First-principles data

| Formula | Symmetry | Method | Result |
|---|---|---|---|
| intermetallic ZrAu$_{3}$ | Pmmn | G₀W₀@r²SCAN | lifetime of electrons at 2 eV by G0W0 6.0 fs; inelastic mean free path of electrons at 2 eV by G0W0 1.4 nm; inelastic mean free path of electrons at 5 eV by G0W0 0.9 nm; lifetime of holes at 2 eV by G0W0 9.1 fs; inelastic mean free path of holes at 2 eV by G0W0 4.3 nm |
| intermetallic YCu$_{9}$Ga$_{2}$ | I4$_{1}$/amd | phonons alone in r²SCAN, at 300 K | mean free path of electrons at 300 K in r2SCAN 5.1 nm |
| InSbS3 | Pnma | derived from AMSET without the carriers' screening of phonons (r²SCAN's bands fitted to HSE06's, with spin-orbit coupling), and from the phonons' Boltzmann equation (r²SCAN+rVV10) | peak figure of merit with holes at 900 K for the lattice scaled from 300 K 0.817 |
| rocksalt LaTe | - | r²SCAN | net moment 0.0 μB/atom |